Simulation summary

We ran RPBE ΔSCF on r²SCAN+rVV10 geometries on a P atom (bonded to 3 Cl, and to Cu of the surface) of intact adsorbed PCl3 on clean Cu(111) surface (adsorbate coverage of 1.14 per nm²) (remark: not checked against measurements; at best metastable, as a reacted form is lower) and found that its core-level P 2p3/2 binding-energy shift (relative to P bonded to 3 Cl in gaseous PCl3, after adding the adsorbate-free surface's work function) is -2.80 eV.